the product complex of the gas-phase ligand exchange TaF5 + Zn(C2H5)2 → Ta(C2H5)F4 + Zn(C2H5)F, singlet; ωB97M-V//ωB97X-D3(BJ) (remark: not checked against measurements); H_rel (298 K, separated reactants as zero): -74.5 kJ mol⁻¹
Cl atom transfer from adsorbed SiClF2 to the Si-terminated (112) surface of tetragonal WSi2, leaving SiF2*; optB88-vdW//rev-vdW-DF2 (remark: the same calculation in rev-vdW-DF2 missed its lab check; the saddle has no imaginary mode on a rigid slab; the surface itself rearranges); barrier height from the adsorbed reactant to the transition state: 0.27 eV
non-crystalline InGaZnO4 formed by cooling at 270 kelvin per picosecond, O atom (bonded to 1 In and 2 Ga; 2.66 Å from the defect) at interstitial H (charge -1; as H on metal; nearest metals Zn at 1.6 Å, Zn at 2.0 Å, In at 2.7 Å, Ga at 2.8 Å and Zn at 3.1 Å); DFT (r2SCAN) (remark: such values missed their lab check; a learned potential made the glass; usually not the lowest form at this charge; includes a lasting rearrangement of the glass); nuclear quadrupole coupling constant C_Q of ¹⁷O: 5.56 MHz; EFG asymmetry parameter η: 0.45
single H substituting for one O in amorphous In–Ga oxide of composition In:Ga = 1:2, charge state 0, H bonded to two Ga atoms (1.58 and 2.13 Å), closest O 2.58 Å away from H; DFT (r2SCAN) (remark: a learned potential made the glass); Bader charge of H: -0.40 e
gaseous Al(EtCp)Me⁻, singlet, rearranged, anion of: (ethylcyclopentadienyl)(methyl)aluminium; ωB97X-D3(BJ); Hirshfeld charge of the aluminum atom: 0.00 e
a stack of MoSe2, MoSe2 and WSe2 (bottom to top) in AbA BcB CbC stacking, sites lettered from the bottom, anions in capitals, strained to a common lattice; r2SCAN+rVV10 (remark: not checked against measurements); lattice parameter a: 3.303 angstrom; ε_biax(MoSe2 layer): 0.01 %; ε_biax(WSe2 layer): -0.02 %; interlayer binding energy per interface: 21.87 meV/Å^2; potential step ΔV (upper minus lower vacuum): -13.9 mV; 2D electric polarization along the upward surface normal: -0.123 pC/m
pristine Cu(111), reaction C8H17S* → C8H17* + S* at a full inhibitor layer of 1-octanethiol (bound by OctSH → C8H17S* + ½ H2; 6.1 per nm²), 1.48 nm² periodic slab model; transition-state theory on r2SCAN+rVV10 (remark: this method missed its lab check on layers' densities and losses; the products may lie far above their lowest places); log10 kr (reverse reaction, kr in s⁻¹) at 250 °C: 12.1
second activated complex formed as HF acts with H3O⁺ to break the Si–N bond of Si(NH2)3-NHSi(CH3)3 (a cluster mimicking SiCN) in aqueous solution, 3 further explicit waters, etchant at 1 mol/L, its parts already together, associative path; at this point: Si-O forms; ωB97M-V/SMD//B3LYP-D4; Wiberg index of the scissile Si–N bond to the leaving group: 0.72; IAO partial charge of the central Si: 1.76 e; leaving-nitrogen IAO charge: -1.14 e; forming-bond Si–O Wiberg index: 0.10
the gas-phase reaction CaEt2 → CaHEt + C2H4; PBE0-D3(BJ) (remark: not checked against measurements; the saddle lies below the separated products); single-step enthalpy barrier at 298 K: 75.1 kJ mol⁻¹; entropy of activation at 298 K and 1 bar (one step): -2 J/(mol K)
4H-SiC [P63mc], P on C's site next to a vacancy of C, in its lowest form at each charge; DFT (r2SCAN) (remark: its two charges lie on unlike sites or axes; not checked against measurements); E(2+/+) - E_VBM: 0.71 eV; shift per unit pressure of the (+2/+1) defect level measured from the valence band edge, ET − EV: -5 meV/GPa; pressure coefficient of the (+2/+1) transition level relative to the conduction band, as depth below the CBM: 8 meV/GPa
gaseous GeH3(CF3), name: (trifluoromethyl)germane; ωB97M-V//ωB97X-D3(BJ) (remark: the ion is at best metastable); germanium 4p content of the orbital containing the added electron in the relaxed negative ion: 38 %; hydrogen 1s content of the orbital containing the added electron in the relaxed negative ion: 19 %; germanium 4s content of the orbital containing the added electron in the relaxed negative ion: 15 %; carbon 2s content of the orbital containing the added electron in the relaxed negative ion: 10 %; carbon 2p content of the orbital containing the added electron in the relaxed negative ion: 7 %; fluorine 2p content of the orbital containing the added electron in the relaxed negative ion: 5 %
the gas-phase dissociative electron attachment e⁻ + Hhfac → CF3C(O)CHC(CF2)OH⁻ + F, parent molecule: hexafluoroacetylacetone (enol); ωB97M-V//ωB97X-D3(BJ) (remark: not checked against measurements); Eth (thermochemical, 0 K): 2.08 eV
Si, O–Li defect pair (O_i–Li_i), charge state +1, Cs symmetry; DFT (r2SCAN); mean O–Si distance over 2 neighbors of the defect O atom in a 64-site cell with one k-point: 1.643 angstrom; Li–O bond length at the defect (64-site supercell, single k-point): 1.856 angstrom; total magnetic moment (spin contribution): 0 μB
splitting of CH2NH2* into CH2* and NH2* on the NiSi2(111) surface with silicon as the outermost layer; rev-vdW-DF2 (remark: not checked against measurements); reaction energy at infinite separation of the adsorbed species: -0.26 eV
splitting of CHCCC* into co-products CHC* and C2* on the (0001) face of ruthenium; harmonic transition-state theory on rev-vdW-DF2 (remark: this method missed its lab check on barriers); log10 k_fwd (s⁻¹) at 200 °C: -0.1; log10 k_fwd (s⁻¹) at 300 °C: 2.2; log10 k_fwd (s⁻¹) at 400 °C: 3.7; log₁₀(k_−1/s⁻¹), reverse step, per site with θ = 1 for each reacting adsorbate, T = 300 °C: 0.4
MoOF3 adsorbed on Mo(110) precovered with 10.7 O per nm², 1.12 nm² cell; r2SCAN+rVV10//rev-vdW-DF2 (remark: the same calculation in rev-vdW-DF2 missed its lab check on clean surfaces; the layer rearranges into a higher form than its reference, and a lower one may exist; the layer has a lower arrangement that the search missed); energy of adsorption (negative = exothermic): -2.98 eV; adsorption energy difference from the bare surface (positive if weaker): 1.57 eV
cubic Laves phase TiCr2, single-crystalline, (110) top surface, in-plane current with I ⟂ [1-10], specularity parameter p = 0 at all surfaces; r2SCAN + a Boltzmann size-effect model (remark: not checked against measurements; its bulk resistivity comes from a calculation that missed its lab check); square-wire resistivity at 295 K and 5 nm linewidth: 40.5 uOhm cm; square-wire resistivity at 295 K and 10 nm linewidth: 27.6 uOhm cm; square-wire resistivity at 295 K and 20 nm linewidth: 20.8 uOhm cm
bare Rh(111) surface, surface Rh atom (bonded to 9 Rh, and to Zn of the adsorbate; level with the adsorbate-free surface's top heavy atom; one of 3 alike) beside reacted ZnMe2 (split into CH3Zn (on Rh) and CH3 (on Rh)), adsorption density 1.01 nm⁻²; r2SCAN ΔSCF on r2SCAN+rVV10 geometries (remark: its lab check passed, but had no case like this; other products may be lower); Rh 3d5/2 core-level binding energy relative to EF (calibrated against one experimental peak): 306.81 eV; Rh 3d5/2 relative binding energy (substrate line set to zero): -0.41 eV; Rh 3d5/2 core-level shift excluding final-state screening, relative to the same line of the substrate: -0.48 eV; Rh 3d5/2 final-state shift vs. the substrate line: 0.07 eV
GaAs, vacant As site (Va_As), charge 0, spin 1/2, about Cs symmetry, nucleus: As with 4 Ga at 2.45 to 2.49 Å, 2.49 Å from the atom with the most spin; hybrid DFT (HSE06) (remark: this charge is never the stable one; the isotropic part lacks core polarization; in a test radical the isotropic part was over 25% off the all-electron value); ⁷⁵As isotropic hyperfine coupling constant a_iso: 109 MHz; b(⁷⁵As) (anisotropic hf term, A∥ = a + 2b): 14.3 MHz
short-circuited Pt(111)/wurtzite AlN(0001)/Pt(111) capacitor, 10 cation planes thick, fcc Pt strained to fit the film, abrupt single-domain model, at the interface that the polarization points away from; r2SCAN+rVV10 (remark: not checked against measurements; an electrode reconstructed); areal density of contacts between nitrogen in the film and platinum in the electrode: 12.0 per nm²; shortest N(film)–Pt(electrode) distance: 2.16 angstrom; mean contact distance between the film's nitrogen and the electrode's platinum atoms: 2.16 angstrom; areal density of contacts between aluminum in the film and platinum in the electrode: 28.0 per nm²; shortest Al(film)–Pt(electrode) distance: 2.79 angstrom; mean contact distance between the film's aluminum and the electrode's platinum atoms: 3.00 angstrom
the gas-phase dissociation nBuOH → CH3CH2CH2CH2O + H, parent molecule: 1-butanol; B2GP-PLYP-D3(BJ)//ωB97X-D3(BJ) (remark: not checked against measurements); bond cleavage energy at 0 K: 4.31 eV
bare TiN(100) surface, (1-ethyl-1,4-cyclohexadiene)(ethylbenzene)ruthenium adsorbed on a full inhibitor layer of ethanol (bound by EtOH → C2H5O* + ½ H2; 6.7 per nm²), less one molecule per cell,, 1.78 nm² periodic slab model; transition-state theory on r2SCAN+rVV10 (remark: not checked against measurements; its electronic state is in doubt; with estimated vibrations); activation energy of non-dissociative desorption at 250 °C (Arrhenius): 0.66 eV; lg(A/s⁻¹) for desorption of the undissociated molecule, T = 250 °C: 19.1; log10 of the rate coefficient for molecular desorption in s⁻¹ at 150 °C: 11.1; log10 of the rate coefficient for molecular desorption in s⁻¹ at 250 °C: 12.7
a shorted capacitor of polar (Pca21) Hf0.5Zr0.5O2 (001) between Si-ended WSi2(001) electrodes, 8 cation planes thick, ordered alloy, tetragonal WSi2 strained to fit the film, abrupt single-domain model, polarization counted from cubic fluorite, polarized from bottom to top, with one O moved from the film's outermost layer into the electrode at the bottom interface, one per 53 Å², neutral cell; LDA on r2SCAN+rVV10 geometries (remark: not checked against measurements; an unfinished lab check has two electrodes in the wrong order); energy to remove that O from the film and insert it into the electrode: 3.38 eV
amorphous HfO2 with 6.7 OH per nm², reaction benzaldehyde → benzaldehyde* (bound by its C and its O), 1.19 nm² cell, gas at 10 Pa; transition-state theory on optB88-vdW//r2SCAN+rVV10 (remark: r2SCAN+rVV10 missed its lab check on sticking probabilities; one patch of a glass that a learned potential made); Arrhenius activation energy of the reaction from the adsorbed state at 250 °C: 0.59 eV; log k (base 10, k in s⁻¹) for the surface reaction from the adsorbed state at 250 °C: 6.6; log10(forward TOF / s⁻¹) at 250 °C, without the back reaction: 4.3
InP, In-site Cu (Cu_In), global-minimum configuration found for each charge state; DD-r2SCAN; relaxation volume in charge state -1 with the Fermi level at the valence band maximum: -17.5 Å^3; Ω_rel for q = -1 with EF at the conduction-band minimum: -31.5 Å^3; (dE_f/dε_∥)_min over orientations, (001) biaxial strain, tension positive, q = -1, EF = E_VBM: 13 meV/%; largest (most positive) strain derivative of the formation energy among defect orientations, (001) biaxial tension, charge state -1, Fermi level at the valence band maximum: 100 meV/%; dE_f/dε for uniaxial stress ∥ [110] (ε > 0 in tension, q = -1, EF = E_VBM, min. over orientations): 6 meV/%; max ∂E_form/∂ε for [110] uniaxial stress, tension positive, maximum taken over orientations, charge state q = -1, εF = VBM: 49 meV/%
AlN(0001) with 0.75 ML NH2 + 0.25 ML NH3 on the surface Al atoms, reaction N-H* + Ru(tmm)(CO)3 → N-Ru(CO)3(tmm·H)* (with one of the surface's NH2 pulled off it and onto the Ru in the product's settled form, so that the unit has no bond to the surface; Ru(tmm)(CO)3 = tricarbonyl(trimethylenemethane)ruthenium), 1.00 nm² periodic slab model; optB88-vdW//r2SCAN+rVV10 (remark: r2SCAN+rVV10 missed its lab check on barriers; a lower path may exist; other bonds change too; the polar slab has an unscreened field); Ea from the adsorbed state: 2.37 eV; saddle-point energy relative to the isolated reactants: 1.75 eV
Ge, F–Al defect pair (F_i–Al_Ge), at the measured lattice, charge -2, atom: Al with 1 F at 1.80 Å and 4 Ge at 2.45 to 2.58 Å, part of the defect; r2SCAN ΔSCF (remark: such values missed their lab check, which had only other elements; one k-point can split like atoms by about 0.3 eV); Al 2p binding energy minus that of aluminum substituting for germanium in charge state -1: -0.03 eV; initial-state term of ΔEB(Al 2p) (reference: Al on the Ge site, defect charge -1): -0.19 eV; core-hole screening contribution to the Al 2p binding-energy shift with respect to substitutional Al_Ge with charge -1: 0.16 eV
formation of a rearranged SiH2ClSiH2⁺ ion via e⁻ + Si2H5Cl → SiH2ClSiH2⁺ + H + 2e⁻ in the gas phase, parent molecule: chlorodisilane; PBE0-D3(BJ)//ωB97X-D3(BJ) (remark: not checked against measurements); Eth (thermochemical, 0 K): 10.86 eV
ruthenium-electrode stack, Ru(0001)/a-HfO2/Ru(0001), with one oxygen vacancy, in a-HfO2, 3.3 Å from the outermost atomic plane of the electrode at interface 1, coordinated by 3 Hf, 10.5×10¹³ cm⁻²; DFT (r2SCAN) (remark: one site in one model; not checked against measurements); formation energy at the Fermi energy of the electrode, using the O2 molecule as the chemical potential reference: 5.57 eV; E_scav(O), this site → interstitial in the electrode interior (negative = exothermic): 6.49 eV; interface segregation energy of O from this site, nearer interface (negative if favourable): 1.92 eV
the gas-phase dissociation SO2Cl2⁻ → SOCl2 + O⁻; ωB97M-V//ωB97X-D3(BJ) (remark: not checked against measurements); reaction energy for dissociation at 0 K: 5.23 eV
gaseous SiF4, name: silicon tetrafluoride; ωB97M-V//ωB97X-D3(BJ) (remark: unsure, as CCSD(T) disagrees); AIE: 15.12 eV
amorphous In-Ga-Zn oxide (In:Ga:Zn = 10:1:1), O atom (bonded to 3 In; to 4 In without the defect; 1.83 Å from the defect) at an O vacancy holding one H (charge -1; as H on metal; the missing O was bonded to 4 In; nearest metals In at 2.2 Å, In at 2.2 Å, In at 2.2 Å, In at 2.3 Å and In at 3.6 Å); DFT (r2SCAN) (remark: not checked against measurements; a learned potential made the glass; it may ionize in a larger cell; metals trap two of the electrons, and in HSE06 such forms are almost never as stable as charge +1; without the cell's charged background, about 0.2 eV higher per unit of positive charge; with the core hole its sign may differ); O 1s BE shift (initial state only) vs. mean O BE of the defect-free film: -0.26 eV; initial-state O 1s core-level binding energy shift relative to the same atom in the defect-free structure: -0.53 eV